Simulation summary

At the LAK on r2SCAN geometries level, an O atom (neighbours Ga at 1.86 Å (which has 3 O), Zn at 2.06 Å (5 O), Zn at 2.16 Å (4 O), In at 2.19 Å (5 O); 2.7 Å from the defect) at interstitial H (charge -1; as H on metal; nearest metals Ga at 1.6 Å, Ga at 2.5 Å, In at 2.7 Å, Ga at 3.2 Å and Ga at 3.8 Å) in low-density amorphous InGaZnO4 (5.24 g/cm³) (remark: such values missed their lab check; a learned potential made the glass; usually not the lowest form at this charge) shows a NQCC C_Q for ¹⁷O of 4.46 MHz and a ηQ of 0.44.